DFT results

## tetragonal Ga3AgAs2Se2 (P-4m2), (110) in-plane biaxial strain of +2.4%
PBEsol results
energy relative to the unstrained cell: 6.486 meV/atom
mean in-plane stress, positive in tension: 1.833 GPa

## Ti2PtAl3 (R-3m)
r2SCAN results
formation energy: -0.73 eV per atom

## hexagonal MoMgN2 (P6_3/mmc)
vdW-DF3-opt1 results
lowest optical phonon at the zone centre (negative if imaginary): 122.0 cm⁻¹

## MgScPt2Ga2 (P-3m1)
PBEsol results
volume: 16.4 Å³ per atom

## trigonal In3Cu3SeS5 (P31m)
PET-OMat-S (machine-learned potential) results
formation energy: -0.42 eV per atom

## tetragonal Au2MgCa (P4/mmm), +3.6% shear, axes [100] and [001]
LDA results
density of states within about 0.2 eV of the Fermi level: 0.389 states/eV per atom
mean Fermi velocity: 8.277 10⁵ m/s
energy relative to the unstrained cell: 2.441 meV/atom
shear stress: 1.208 GPa

## ZnSbS (Pmn21), on the lattice of CoSbS
HSE06 results
density of states within about 0.2 eV of the Fermi level: 0.275 states/eV per atom

## trigonal InSiTe3 (P-31m), -0.8% uniaxial deformation along [1-100]
HSE06+D3 results
lowest optical phonon at the zone centre (negative if imaginary): 34.19 cm⁻¹

## trigonal W4V5 (P-3m1)
PBEsol results
bulk modulus: 252 GPa

## monoclinic NbTaSnO6 (Cm), (001) in-plane biaxial strain of +0.5%
PBEsol results
lowest optical phonon at the zone centre (negative if imaginary): -70.97 cm⁻¹

## trigonal ordered Mg0.5Zn0.5Se (P3m1)
r2SCAN results
formation energy: -1.14 eV per atom

## Cd4SSe2Te (P4mm)
PET-MAD-S 1.6 (machine-learned potential) results
remark: without LO-TO splitting
highest zone-center phonon: 252 cm⁻¹

## γ-CuTi (P4/nmm)
HISS results
lowest optical phonon at the zone centre (negative if imaginary): 190.3 cm⁻¹

## CsCaCl3 (P4/mbm)
PBEsol results
remark: without LO-TO splitting
highest zone-center phonon: 264 cm⁻¹

## rhombohedral ordered PbS0.2Se0.4Te0.4 (R3m)
PBEsol results
computed band gap: 0.35 eV

## orthorhombic Rh5Ti (Cmmm), -1% uniaxial deformation along [001]
r2SCAN results
lowest optical phonon at the zone centre (negative if imaginary): 134.5 cm⁻¹

## tetragonal Al2ZnAu3 (P4/mmm)
HISS results
density of states within about 0.2 eV of the Fermi level: 0.207 states/eV per atom

## hexagonal RuMgAs (P-62m)
PBEsol results
density of states within about 0.2 eV of the Fermi level: 0.408 states/eV per atom
shear modulus (Hill average): 58.88 GPa
Young's modulus (Hill average): 155.6 GPa
elastic constant C11: 248.6 GPa
elastic constant C12: 101.0 GPa
elastic constant C13: 114.6 GPa

## tetragonal AlCuNi2 (P4/mmm)
HSE03 results
lowest optical phonon at the zone centre (negative if imaginary): 168.2 cm⁻¹

## tetragonal Na3Au (I4/mmm)
r2SCAN results
volume: 23.8 Å³ per atom

## HfZrTiSeS5 (Cm)
r²SCAN+D3(BJ) results
remark: doubtful
electron effective mass: 0.80 electron masses

## trigonal Zn2CaO3 (P31m)
PBEsol results
elastic constant C33: 141.9 GPa
elastic constant C44: 27.64 GPa
Poisson's ratio (Hill average): 0.388
longitudinal speed of sound in a polycrystal: 5.775 km/s
transverse speed of sound in a polycrystal: 2.472 km/s
elastic Debye temperature: 350.4 K

## tetragonal GaLi4Br5 (I4/m)
r2SCAN results
electron effective mass: 0.39 electron masses

## tetragonal CuRu2W (P4/mmm)
r2SCAN results
volume: 13.8 Å³ per atom